First-principles data

1. K3BiS4 (I-43m): r2SCAN+rVV10 magnetic moment 0.00 μB/atom
2. C₂NTl₂Zr₄ (P3̄m1, no. 164): r2SCAN (remark: the magnetic order is undecided) magnetic moment 0.06 μB/atom